First-principles data

| Formula | Symmetry | System | Functional | Remark | Quadrupole coupling eQVzz/h of ⁶⁹Ga [MHz] | Net spin on the atom (in its Voronoi cell) [electrons] |
|---|---|---|---|---|---|---|
| wurtzite gallium mononitride | #186 | pair made of a gallium vacancy and oxygen at the nitrogen position, charge 0, spin 1, about Cs symmetry, nucleus: Ga with 4 N at 1.88 to 1.99 Å, 4.68 Å from the atom with the most spin | DD-PBE0 on HSE06 geometries | the ground state is unsure | -23.4 | 0.001 |